NaCu2 intermetallic in Fd-3m / r²SCAN / E_f 0.13 eV per atom
osmium iridium silicide (Os2IrSi4) in I4_1/a / r²SCAN / V/N 14.7 Å^3/atom
cesium lead germanide (Cs2PbGe) in I4_1/a / r²SCAN / modulus of rigidity (G) 7 GPa / elastic modulus 17 GPa
iron gallium nitride (FeGa2N3) in Pmn2_1 / r²SCAN / calculated density 5.80 g cm⁻³ / energy relative to competing phases 25 meV per atom / cohesive energy (E_coh) 4.58 eV per atom
lithium scandium titanium carbide (Li5Sc2Ti6C3) in R-3m / r²SCAN / calculated density 2.73 g cm⁻³ / energy relative to competing phases 45 meV per atom / cohesive energy (E_coh) 4.55 eV per atom / total DOS at the Fermi energy 0.56 per eV per atom
manganese aluminum silicide (Mn4Al3Si5) in P2 / r²SCAN / V/N 12.2 Å^3/atom
ScHf3N in Pmn21, (021) surface / r²SCAN / surface energy per unit area 1.89 J m-2
indium zirconium telluride (InZr2Te4) in P2/m / linear response in r2SCAN / electron-phonon coupling parameter λ_el-ph 0.50
TcGa2Sn in P-421m / r2SCAN+rVV10 / V/N 19.4 Å^3/atom
Sc2CuZn in Fm-3m, (110) surface / r2SCAN+rVV10 / WF 3.83 eV
kesterite-type copper zinc germanium sulfide(100) slab / r²SCAN / surface energy per unit area 0.75 J m-2
Si7Se12S2 in Ibam / r2SCAN with the gap of HSE06, with independent particles / imaginary refractive index k of the film at 193 nm 0.91 / film n at 193 nm 2.44